short-circuited CoSi₂/o-Hf₀.₅Zr₀.₅O₂/CoSi₂ heterostructure (polar Pca2_1 phase, Si-terminated electrodes, all layers (001)-oriented), 8 cation planes thick, ordered alloy, fluorite-type CoSi2 strained to fit the film, abrupt single-domain model, polarization counted from cubic fluorite, with 1/2 N added for each outermost cation at its top interface, polarized toward the top interface, at the interface that the polarization points toward by r²SCAN+rVV10 (remark: not checked against measurements; the electrode is strained by up to 5.1%; the film reconstructed here) => z(outermost O) − z(outermost cations) in the film (z pointing outward) 1.13 Å
short-circuited RuAl(110)/Hf₀.₅Zr₀.₅O₂(001)/RuAl(110) capacitor with a ferroelectric Pca2_1 film, 8 cation planes thick, ordered alloy, CsCl-type RuAl strained to fit the film, abrupt single-domain model, polarization counted from cubic fluorite, with 1/2 H added for each outermost cation at its top interface, polarized away from the top interface, at the interface that the polarization points away from by r²SCAN+rVV10 (remark: not checked against measurements) => z(outermost O) − z(outermost cations) in the film (z pointing outward) 1.59 Å
w-Al₀.₆₇Sc₀.₃₃N(0001) capacitor (Mo(110) electrodes, shorted, V = 0), 8 cation planes thick, ordered alloy with zigzag chains of the rarer cation, bcc Mo strained to fit the film, single domain, with 1/3 O added for each outermost cation at its top interface, polarized toward the top interface, at the interface that the polarization points toward by r²SCAN+rVV10 (remark: not checked against measurements; an interface reacted) => z(outermost O) − z(outermost cations) in the film (z pointing outward) 1.58 Å